An I atom (in H2ISi; bonded to Si) of reacted SiH2I2 (split into H2ISi (on As) and I (on Ga)) on pristine GaAs(110) (at a coverage of 0.74/nm²) was studied in HSE06 ΔSCF on r2SCAN+rVV10 geometries (remark: not checked against measurements; other products may be lower), where its core-level I 3d5/2 binding-energy shift (relative to I bonded to Si in gaseous SiH2I2) equals -1.20 eV. Within PBEsol ΔSCF on r2SCAN+rVV10 geometries, an I atom (bonded to Si, and to Si of the surface) of intact adsorbed SiI4 on bare NiSi(010), in the setting Pnma, whose b is the shortest axis (coverage 0.89 per nm²) (remark: not checked against measurements; the thin slab distorts; the surface is metastable, as it has a lower form; partly dissociated, with a bond stretched by over 18%; at best metastable, as a reacted form is lower) is found to have a core-level I 3d5/2 binding-energy shift (relative to I bonded to Si in gaseous SiI4, after adding the adsorbate-free surface's work function) of -1.93 eV. An I atom (in I3Ti; bonded to Ti) of reacted TiI4 (split into I3Ti (on Hf and O) and I (on Hf)) on clean monoclinic HfO2(-111) surface (at a coverage of 0.76/nm²) was studied in PBEsol ΔSCF on r2SCAN+rVV10 geometries (remark: not checked against measurements; other products may be lower), where its core-level I 3d5/2 binding-energy shift (relative to I bonded to Ti in gaseous titanium tetraiodide) equals -1.97 eV. An I atom (bonded to Si, and to W of the surface; one of 2 alike) of intact adsorbed SiH2I2 on clean W(110) (at a coverage of 0.88/nm²) was studied in PBEsol ΔSCF on r2SCAN+rVV10 geometries (remark: not checked against measurements; at best metastable, as a reacted form is lower), where its core-level I 3d5/2 binding-energy shift (relative to I bonded to Si in gaseous SiH2I2, after adding the adsorbate-free surface's work function) equals -2.09 eV.